Compound & Space group & System & Functional & Remark & Result \\
\hline
monoclinic Bi6S2Se4Te3 & Cm & - & PBE0 & - & theoretical bandgap 2.26 eV \\
hexagonal iron(II) selenide (FeSe) & P63/mmc & - & DFT (PBEsol) & not the ground state & density of states N(E) averaged over approximately EF ± 0.2 eV 1.240 states/eV per atom; average electron speed at the Fermi level 3.046 10⁵ m/s; spin polarization near the Fermi level -50.39 %; largest local spin magnetic moment μ_spin 2.317 Bohr magnetons \\
tetragonal BGaIn2Sb4 & I-42m & - & DFT (PBEsol) & - & formation energy from the elements 0.13 eV/atom \\
tetragonal As2AuIn3Se2 & P-4m2 & - & PBE0 & doubtful: the k-mesh, or the interpolation on it, may be too coarse & theoretical bandgap 0.75 eV \\
monoclinic GeSi5Ti3 & C2 & - & DFT (PBEsol) & - & average volume per atom 14.1 Å³/atom \\
Ga2SeSTe & Cc & +1.5% shear strain between [010] and [001] & r2SCAN meta-GGA & - & median energy of optical transitions 5.382 eV; E_strain 0.461 meV/atom; shear stress 0.355 GPa \\
FeNi5Au2N2 & I4/mmm & - & v2-sregTM & - & theoretical bandgap 0.00 eV \\
tetragonal CaNiO2 & P4/mmm & - & r²SCAN+SOC & - & density of states N(E) averaged over approximately EF ± 0.2 eV 0.477 states/eV per atom; largest local spin magnetic moment μ_spin 0.550 Bohr magnetons; largest single-atom μ_orb (magnitude) 0.055 Bohr magnetons \\
tetragonal LaLuO8V2 & I-4m2 & -2.4% equibiaxial strain in (100), other strain components zero & DFT (PBEsol) & doubtful & directional harmonic mean hole mass ⟨1/mh*⟩⁻¹ 1.441 m₀ \\
trigonal As2Cu2MgSr & P-3m1 & - & HSE06 hybrid DFT & - & theoretical min. direct gap 0.728 eV \\
ScGaN2 & P-3m1 & on the lattice of InGaN2 & M05 & - & theoretical min. direct gap 2.727 eV; median energy of optical transitions 7.275 eV \\
As5P & - & sheet, +3% biaxial strain in its plane & r2SCAN meta-GGA & doubtful: it relaxed to a cell whose proportions differ from the given one's by over 8%; without LO-TO splitting & highest optical phonon frequency at Γ 367 cm^-1 \\
Sc3Au2Zn2In2 & Cm & - & r²SCAN+SOC & - & density of states N(E) averaged over approximately EF ± 0.2 eV 0.491 states/eV per atom \\
tetragonal Cr8Ni & I4/mmm & - & MACE-MPA-0 (machine-learned potential) & - & elastic tensor component C44 84.63 GPa; ν (Hill average) 0.270; longitudinal sound speed in the polycrystalline material 6.268 km/s; polycrystalline transverse sound velocity 3.521 km/s; θD^el 513.8 K \\
monoclinic MgS2V & C2/m & - & r2SCAN meta-GGA & - & magnetic moment per atom 0.00 μ_B/atom \\
tetragonal GeN8PbSi4 & I-4 & - & HSE06 hybrid DFT & - & average volume per atom 10.8 Å³/atom \\
triclinic C4H5IN2O & P-1 & at a pressure of 8 GPa & PBE0-1/3 & - & theoretical min. direct gap 5.694 eV \\
cubic CaHfO6Pb2 & F-43m & - & r2SCAN meta-GGA & doubtful: two programs disagree under PBEsol & average volume per atom 14.3 Å³/atom \\
tetragonal PSiTe2Ti2 & P-4m2 & - & rVV10 & - & average volume per atom 21.0 Å³/atom \\
monoclinic AlCdInS2Te2 & C2 & - & PET-MAD-S 1.6 (machine-learned potential) & - & formation energy from the elements -0.76 eV/atom \\
La3InTe6 & R3m & - & rev-vdW-DF2 & - & formation energy from the elements -1.13 eV/atom \\
hexagonal SnTmZn & P63/mmc & - & DFT (PBEsol) & - & theoretical bandgap 0.00 eV \\
orthorhombic HfLaNO2 & Pmma & - & mBJ & - & directional harmonic mean hole mass ⟨1/mh*⟩⁻¹ 0.827 m₀ \\
orthorhombic C2N2S2Se & Pnma & at a pressure of 1 GPa & r²SCAN+D3(BJ) & - & theoretical min. direct gap 2.493 eV \\